Within r2SCAN, the (100) surface of Mg2Al7 (C2/m) is found to have a work function of 3.9 eV.
InAlSe₃ (#169) was studied in r²SCAN+rVV10, where its theoretical VBM–CBM gap equals 2.1 eV.
CdGaSbTe (#160) was studied in HSE06, where its theoretical direct band gap equals 0.59 eV, its theoretical Eg^SOC equals 0.32 eV, its crystal density equals 5.61 g cm⁻³ and its decomposition energy (negative if stable) equals 45 meV atom⁻¹.
Y2Cu2Zn (Immm) was studied in r²SCAN+rVV10, where its shear modulus equals 27 GPa and its Young's modulus of elasticity equals 72 GPa.
orthorhombic magnesium germanium nitride (#33) was studied in r²SCAN+rVV10, where its self-trapped hole level depth equals 0.56 eV and its hole self-trapping energy equals 0.022 eV.
Within HSE06, Li₂TiN₂ (#164) is found to have a theoretical direct band gap of 2.60 eV.
Li₅Sr₂Pd₅ (#47) was studied in MS2, where its crystal density equals 5.75 g cm⁻³ and its electronic DOS g(EF) equals 0.28 per eV per atom.
Within r2SCAN, Co₇Ni₃ (#38) is found to have an RMS Fermi velocity vF,rms of 4.95 10⁵ m/s, an a-axis plasma frequency of 6.57 eV, a Drude plasma frequency for E ∥ b of 6.69 eV and an intraband plasma frequency for c-axis polarisation of 6.47 eV.